Computed values

clean cobalt (0001) surface, reaction [C2H3O2]* + Ru(tmm)(CO)3 → [C2H3O2]Ru(tmm)(CO)2* + CO (Ru(tmm)(CO)3 = tricarbonyl(trimethylenemethane)ruthenium) at a full inhibitor layer of acetic acid (bound by AcOH → C2H3O2* + ½ H2; 6.8 per nm²), lateral cell area: 1.47 nm²
functional: rev-vdW-DF2//r2SCAN+rVV10
remark: not checked against measurements
ΔE, separated reactants → adsorbed products: 0.98 eV

hydroxylated α-cristobalite SiO<sub>2</sub>(101) with 4.9 single silanols per nm², reaction O-Hf(C5H5)(NMe2)2* + HCOOH → O-Hf(C5H5)(NMe2)(O2CH)* + HNMe2 (co-reactant's ligand exchange; following O-H* + HfCp(NMe2)3 → O-Hf(C5H5)(NMe2)2* + HNMe2; the grafted Hf is bonded to one O of the surface), 1.63 nm² slab cell
functional: transition-state theory on HSE06-D3(BJ)//r2SCAN+rVV10
remark: r2SCAN+rVV10 missed its lab check on barriers
log10 k (s⁻¹) for barrier crossing from the adsorbed state, 300 °C: 11.5
log10 k (s⁻¹) for barrier crossing from the adsorbed state, 400 °C: 11.5

gas-phase reaction BCl3(NMe3) → BCl3 + NMe3
functional: a collision-limit estimate on ωB97M-V//PBE0-D3(BJ)
remark: not checked against measurements
upper limit of log10 k∞ (k∞ in s⁻¹) at 200 °C: 4.8
upper limit of log10 k∞ (k∞ in s⁻¹) at 300 °C: 7.3
upper limit of log10 k∞ (k∞ in s⁻¹) at 400 °C: 9.0

substitutional fluorine impurity (F_O) in an amorphous oxide of In and Ga in the atomic ratio 1:5, at an O site with original Ga–O bond lengths of 1.87, 1.91 and 1.92 Å
functional: HSE06 (relaxed in HSE06)
remark: a learned potential made the glass; not checked against measurements; one site in one model; includes a lasting rearrangement of the glass
(+1/−1) defect level below the bottom of the conduction band: -0.73 eV

amorphous HfO<sub>2</sub> (6.7 F nm⁻²), reaction Hf* + 4 F* + 2 Sn(acac)2(g) → Hf vacancy + HfF2(acac)2(g) + 2 SnF(acac)(g) at a top Hf atom (originally bonded to 5 F and 1 O), lateral cell area of 1.19 nm²
functional: ωB97M-V//r2SCAN+rVV10
remark: r2SCAN+rVV10 missed its lab check on which materials etch; one patch of a glass that a learned potential made; the surface is metastable, as it has a lower form
ΔE<sub>rxn</sub> per atom removed (overall reaction): 3.44 eV

reaction Ni(CH2CHCH2)(Cp)* + H* → Ni(CH2CHCH2)* + CpH* on Ni-terminated δ-Ni2Si(100) (axes b < a < c)
functional: rev-vdW-DF2
remark: this method missed its lab check
activation barrier with respect to the separately adsorbed reactants: 0.62 eV

the gas-phase dissociative ionization e⁻ + TaCl2(OH) → TaCl(OH) + Cl⁺ + 2 e⁻
functional: B2GP-PLYP-D3(BJ)//ωB97X-D3(BJ)
remark: not checked against measurements; a ground state's spin is unsure
0 K thermochemical threshold energy: 17.83 eV

AlN(0001) with 0.75 ML NH<sub>2</sub> and 0.25 ML NH<sub>3</sub> together capping every top Al atom, Cl atom (in Cl5Si2; bonded to Si; one of 5 alike) of reacted Si2Cl6 (split into Cl5H2NSi2 (with NH2 from the slab, with no bond to the surface) and Cl (on Al)), adsorbate coverage of 1.00 per nm²
functional: r2SCAN+rVV10
remark: the slab has an unscreened polarization field; other products may be lower
length of the Cl–Si bond: 2.04 angstrom
vertical position with respect to the top non-H surface atom prior to adsorption: 6.0 angstrom